Computed values

We ran r²SCAN+U on Be2F8TlW (R-3, no. 148) and found that its energy above hull (E_hull) is 30 meV atom⁻¹ and its density is 5.49 g/cc. When Br6HgPu (C2/m, no. 12) is calculated with r²SCAN+rVV10 shifted to the HSE06 gap, the n (λ = 589 nm, E at 49° to a) is 2.36, the refractive index along the b axis at 589 nm is 2.35 and the RI at 589 nm (29° from the c axis) is 2.60. When InVF3 (Pm-3m) is calculated with r²SCAN+U, the mean atomic volume is 14.7 Å3/atom. We ran r²SCAN+SOC on Br12Ca4Na3Rb (Im-3, no. 204) and found that its spin splitting of the valence band is 0.00 meV, its valence-band spin-splitting strength αv is 0.00 eV Å, its spin-orbit-induced spin splitting in the conduction band is 0.00 meV and its conduction-band spin-splitting coefficient α is 0.00 eV Å. We ran r²SCAN+rVV10 shifted to the HSE06 gap on C12H20O2 (P21, no. 4) and found that its threshold energy for direct absorption of 1 per micrometer is 5.79 eV, its theoretical blueshift of the absorption onset from the bandgap is 0.01 eV, its threshold energy for direct absorption of 10 per micrometer is 5.91 eV, its α_dir(589 nm) is 0.00 per μm and its ideal solar cell efficiency η (thickness L = 0.5 μm, direct absorption) is 0.0 %. We ran r²SCAN+rVV10 on CsKIn2I8 (R-3) and found that its size of the K NMR quadrupolar coupling CQ is 0.118 MHz, its max. NQR freq. (K) is 0.059 MHz, its EFG Vzz (In) is -1.27 ×10²¹ V/m², its η of the EFG at In is 0.00, its size of the In NMR quadrupolar coupling CQ is 23.6 MHz and its max. NQR freq. (In) is 3.94 MHz. We ran r²SCAN+rVV10 shifted to the HSE06 gap on Cl8Cs4K3Rb (R-3m, no. 166) and found that its refractive index in the long-wavelength limit is 1.57, its high-frequency dielectric constant is 2.46, its real part of the complex refractive index at 589 nm is 1.59, its optical birefringence (λ → ∞) is 0.002, its double refraction for 589 nm light is 0.003 and its Abbe no. is 49. We ran DFT (r2SCAN) on AgAs2Sc (P4/nmm, no. 129) and found that its reflectance at a wavelength of 450 nm is 47 %, its reflectance at a wavelength of 550 nm is 51 %, its reflectance at a wavelength of 633 nm is 53 % and its reflectance at a wavelength of 650 nm is 52 %. We ran r²SCAN shifted to the HSE06 gap on LiMnNp2O8 (Cmmm) and found that its RI at 589 nm (along a) is 2.59, its refractive index along the b axis at 589 nm is 2.22 and its refractive index at 589 nm for light polarized along c is 2.52. When CsRb2BiBr6 (P21/c) is calculated with r²SCAN+rVV10, the minimum bismuth–bromine bond distance d_min is 2.86 Å, the minimum rubidium–bromine bond distance d_min is 3.37 Å and the minimum cesium–bromine bond distance d_min is 3.46 Å. We ran DFT (r2SCAN) on Ta4NbRu (Cmmm) and found that its plasma frequency is 5.65 eV, its rms electron group velocity at EF is 5.59 ×10⁵ m/s, its figure of merit ρ0λ is 9.37 ×10⁻¹⁶ Ω m², its minimum plasma frequency is 4.10 eV, its ħω_p (max) is 6.30 eV and its ρ0λ along the best axis is 7.39 ×10⁻¹⁶ Ω m². We ran DFT (r2SCAN) on Ir6MgP4 (P-6m2, no. 187) and found that its mean Bader charge on magnesium atoms is 1.69 e, its mean Bader charge on iridium atoms is -0.28 e and its mean Bader charge on phosphorus atoms is 0.00 e. When Ba4WN4Cl2 (P21/m) is calculated with r²SCAN+rVV10, the me*[010] is 0.65 m_0, the electron effective mass perpendicular to the bc plane is 0.70 m_0 and the conduction-band effective mass along c is 1.2 m_0. We ran r²SCAN+U on Ba3Fe2O9Rh (P-3m1, no. 164) and found that its enthalpy of formation is -2.13 eV/atom. We ran DFT (r2SCAN) on IrMg2Si2 (P4/mbm, no. 127) and found that its Im ε_inter at ħω = 3 eV is 12 and its Im ε_inter at ħω = 5 eV is 12. When Cs3F6Mn (I4/mmm, no. 139) is calculated with r²SCAN+U, the enthalpy of formation is -2.97 eV/atom.